With r2SCAN, we obtain for HfNb2O7 (Pa-3) a bulk elastic modulus of 53 GPa.

With r2SCAN, we obtain for triclinic Bi3GeVMoO12 (P1, #1) a bulk elastic modulus of 74 GPa.

Calculations on trigonal HfCd intermetallic (P-3m1, #164) with r2SCAN yield a bulk elastic modulus of 84 GPa.

With r2SCAN, we obtain for Hf4AsN4Te (Pmmm) a bulk elastic modulus of 122 GPa.

With r2SCAN, we obtain for LaZr2Si (P42/n) a bulk elastic modulus of 79 GPa.

Calculations on triclinic Ga4(OH)8Cl3F (P1, #1) with r2SCAN yield a bulk elastic modulus of 48 GPa.

Calculations on orthorhombic In3SbS2 (Pmn21, #31) with r²SCAN+rVV10 yield a bulk elastic modulus of 42 GPa.

With LDA, we obtain for KNaCaY2ZrSb2TeBr2 (P4/nmm) a bulk elastic modulus of 45 GPa.